Calculated properties

| compound | space group | theory | result | experiment |
|---|---|---|---|---|
| FeZr6Ge2 | P-62m, No. 189 | r²SCAN | magnetic moment at the Fe site 2.11 μ_B | - |
| NiZrSiP | P4/nmm, No. 129 | r²SCAN | magnetic moment at the Ni site 0.28 μ_B | - |
| Ni10ScSr | Pmmm, No. 47 | r²SCAN | magnetic moment at the Sr site -0.04 μ_B; magnetic moment at the Sc site -0.12 μ_B | - |
| PaBi2Na2Se6 | C2/m, No. 12 | r2SCAN+rVV10 | magnetic moment at the Pa site 0.98 μ_B | - |
| Rb2EuCl4 | I4/mmm | r2SCAN+rVV10 | magnetic moment at the Eu site 6.82 μ_B | - |
| PdCo2CsBr8 | R-3, No. 148 | r2SCAN+U+rVV10 | magnetic moment at the Co site 2.54 μ_B; magnetic moment at the Pd site -0.47 μ_B | - |
| VP4O12 | C2/m, No. 12 | r2SCAN+U | magnetic moment at the V site 0.82 μ_B | - |
| Mn3Fe2VP6O24 | P1, No. 1 | r2SCAN+U | magnetic moment at the V site 0.83 μ_B | - |
| Y2Co2In | Immm | r²SCAN | magnetic moment at the Y site -0.23 μ_B; magnetic moment at the Co site 1.60 μ_B | - |
| CrMn2Se6 | C2/m, No. 12 | r2SCAN+rVV10 | magnetic moment at the Mn site 3.22 μ_B; magnetic moment at the Cr site 2.77 μ_B | - |
| TlNiS2O8 | C2/m, No. 12 | r2SCAN+U | magnetic moment at the Ni site 1.47 μ_B | - |
| 2H-NbSe2 | - | r2SCAN+rVV10 | magnetic moment at the Nb site 0.52 μ_B | - |
| RuMnCuO6 | P-31c, No. 163 | r2SCAN+U | magnetic moment at the Cu site -0.76 μ_B; magnetic moment at the Mn site 2.58 μ_B; magnetic moment at the Ru site 1.18 μ_B | - |
| PaMgI6 | C2/m, No. 12 | r2SCAN+rVV10 | magnetic moment at the Pa site 1.03 μ_B | - |
| ZnPdRhFe | F-43m, No. 216 | r²SCAN | magnetic moment at the Fe site 3.42 μ_B; magnetic moment at the Rh site 0.59 μ_B; magnetic moment at the Pd site 0.24 μ_B | - |
| GaNpSn2Br8 | P2/m | r2SCAN+U | magnetic moment at the Np site 3.78 μ_B | - |
| ZnCa2Ba2 | I4/mmm, No. 139 | r²SCAN | magnetic moment at the Zn site 0.09 μ_B | - |
| RhCu2Br6 | C2/m, No. 12 | r2SCAN+rVV10 | magnetic moment at the Cu site 0.31 μ_B | - |
| CuRhTeO6 | P-31c | r²SCAN | magnetic moment at the Cu site 0.77 μ_B; magnetic moment at the Rh site 0.42 μ_B; magnetic moment at the O site 0.12 μ_B | - |
| ScYTe2 | Imm2, No. 44 | r2SCAN+rVV10 | magnetic moment at the Y site 0.31 μ_B; magnetic moment at the Sc site 0.55 μ_B | - |
| EuO | Fm-3m, No. 225 | r²SCAN | magnetic moment at the Eu site 6.65 μ_B; magnetic moment at the O site -0.09 μ_B | ordered moment = 6.9 μB (rock salt, for Eu) |
| Zn3V4Hf2C3 | C2/c, No. 15 | r²SCAN | magnetic moment at the Hf site 0.05 μ_B | - |
| Pt2CeLaSb2 | P3m1, No. 156 | r2SCAN+rVV10 | magnetic moment at the Ce site 0.99 μ_B | - |
| PdRhNiTi | Pmmm, No. 47 | r²SCAN | magnetic moment at the Ti site -0.15 μ_B; magnetic moment at the Ni site 0.57 μ_B; magnetic moment at the Rh site 0.24 μ_B; magnetic moment at the Pd site 0.12 μ_B | - |
| NaCu2F6 | C2/m | r²SCAN | magnetic moment at the Cu site 1.03 μ_B | - |
| ZnFe2 | P-3m1, No. 164 | r²SCAN | magnetic moment at the Fe site 2.57 μ_B; magnetic moment at the Zn site -0.08 μ_B | - |
| ZnEuCl4 | I4_1/a, No. 88 | r2SCAN+rVV10 | magnetic moment at the Eu site 6.88 μ_B | - |
| CaScIrO6 | P-31c | r²SCAN | magnetic moment at the Ir site 0.79 μ_B; magnetic moment at the O site 0.12 μ_B | - |
| VZn2Tl3F9 | P-3m1, No. 164 | r2SCAN+U | magnetic moment at the V site 2.30 μ_B | - |
| GaCu4Mn | Cmmm, No. 65 | r²SCAN | magnetic moment at the Mn site 3.78 μ_B; magnetic moment at the Ga site -0.03 μ_B | - |
| MnNi5Si | P4/mmm | r²SCAN | magnetic moment at the Mn site 3.58 μ_B; magnetic moment at the Si site -0.05 μ_B | - |
| MoHg2TlF6 | Immm, No. 71 | r2SCAN+U | magnetic moment at the Mo site 0.54 μ_B | - |